PET-MAD-S 1.6 (machine-learned potential) run on monoclinic lutetium palladium platinum silicide Lu₂PdPtSi₂ [No. 7] finished: shear modulus (VRH average) = 35.36 GPa, aggregate Young's modulus Y (VRH) = 96.15 GPa, highest Γ-point phonon frequency of the simulation cell = 360.5 cm⁻¹, E_mix (ref. LuPtSi and LuPdSi, both I41md) = -0.074 meV atom⁻¹, Hill-averaged Poisson ratio = 0.360, speed of sound (longitudinal, polycrystalline) = 3.951 km s⁻¹
v2-sregTM run on tetragonal zinc cadmium tin telluride ZnCdSn₆Te₈ [No. 139] finished: mean density of states in a window of roughly ±0.4 eV centred on E_F = 0.196 states/eV per atom
r2SCAN+rVV10 run on Cu3Au-type Ni₃Pt, Cu_Pt, 1 in 8 (remark: doubtful: the cells may be in different spin or electronic states, so their differences needn't come from the stated change) finished: mean density of states in a window of roughly ±0.4 eV centred on E_F = 1.049 states/eV per atom, spin polarization ratio near the Fermi energy = -68.53 %, net magnetic moment of the simulation cell (spin only) = 21.86 μB, largest atomic spin magnetic moment = 0.856 μB
vdW-DF-cx run on tetragonal barium magnesium silicide BaMg₂Si₂(1 0 0) surface [No. 139], 11.5 Å film finished: calculated VBM–CBM gap = 0.00 eV
PET-OMat-S (machine-learned potential) run on CaPd2GaGe [P4/nmm], neutral Ge-on-Pd antisite (4-fold site), 30-atom cell, from the pure elements finished: formation enthalpy = 0.99 eV
DFT (PBEsol) run on tetragonal Ti-Mn compound Ti₃Mn₂ [No. 123], Ni_Mn (site 1 of 2), 1 in 16 finished: mean density of states in a window of roughly ±0.4 eV centred on E_F = 1.199 states/eV per atom, spin polarization ratio near the Fermi energy = -14.55 %, net magnetic moment of the simulation cell (spin only) = 4.042 μB, largest atomic spin magnetic moment = 0.716 μB
r2SCAN meta-GGA run on monoclinic zirconium tantalum carbide ZrTaC₂ [No. 12], neutral v_Ta, 32-atom cell finished: mean density of states in a window of roughly ±0.4 eV centred on E_F = 0.204 states/eV per atom
r2SCAN meta-GGA run on rhombohedral trihafnium tetranitride(112̄0) surface [No. 166], 8.5 Å film finished: E_surf = 2.38 J m-2